* BaCaLiMgZn2 (Pm, no. 6): SCAN mean density of states in a window of roughly ±0.4 eV centred on E_F 0.621 states/eV per atom
* Ag2Bi2TeSCl4 (Amm2): LDA conduction-band effective mass 0.32 m₀
* wurtzite ZnSe(11-20), slab thickness = 7.9 Å: PBE0@PBE calculated VBM–CBM gap 3.91 eV [observed: bulk ZnSe (wurtzite, P63mc): band gap = 2.8 eV (0 K, direct)]
* ZnAg11Sb4 (Fmm2, no. 42): PBEsol mean density of states in a window of roughly ±0.4 eV centred on E_F 0.295 states/eV per atom